r²SCAN, harmonic predicts that cubic CaTiO3 (space group Pm-3m) has a highest phonon at Γ without the LO shift by r2SCAN of 589 cm⁻¹, a most imaginary phonon (negative, or 0 if there is none) by r2SCAN of -208 cm⁻¹, a frequency of the lowest optical phonon at the zone's centre by r2SCAN (negative if imaginary) of -130.4 cm⁻¹, a top of the phonon spectrum by r2SCAN of 902 cm⁻¹, a lowest phonon among the waves that double the cell (negative if imaginary) by r2SCAN of -208 cm⁻¹ and a frequency of the octahedra's tilt by r2SCAN (negative if imaginary) of -208 cm⁻¹.
harmonic phonons (r²SCAN, with PBEsol+U's Born charges) predicts that V2F7 (space group Imma) has a highest phonon at Γ without the LO shift by r2SCAN of 773 cm⁻¹, a most imaginary phonon (negative, or 0 if there is none) by r2SCAN of -233 cm⁻¹, a lowest optical phonon at Γ (negative if imaginary) by r2SCAN of -14 cm⁻¹, a top of the phonon spectrum by r2SCAN of 821 cm⁻¹ and a lowest phonon among the waves that double the cell (negative if imaginary) by r2SCAN of -233 cm⁻¹.
r²SCAN, harmonic gives Y2ZnAl3 (space group Fmmm) a highest phonon at Γ without the LO shift by r2SCAN of 371 cm⁻¹, a most imaginary phonon (negative, or 0 if there is none) by r2SCAN of -63 cm⁻¹, a lowest optical phonon at Γ (negative if imaginary) by r2SCAN of -22 cm⁻¹, a top of the phonon spectrum by r2SCAN of 378 cm⁻¹ and a lowest phonon among the waves that double the cell (negative if imaginary) by r2SCAN of -63 cm⁻¹.
r²SCAN, harmonic gives Sr2YSbO6 (space group Fm-3m) a highest phonon at Γ without the LO shift by r2SCAN of 819 cm⁻¹, a most imaginary phonon (negative, or 0 if there is none) by r2SCAN of -170 cm⁻¹, a lowest optical phonon at Γ (negative if imaginary) by r2SCAN of -170 cm⁻¹, a top of the phonon spectrum by r2SCAN of 819 cm⁻¹, a lowest phonon among the waves that double the cell (negative if imaginary) by r2SCAN of -159 cm⁻¹ and a frequency of the octahedra's tilt by r2SCAN (negative if imaginary) of -170.2 cm⁻¹.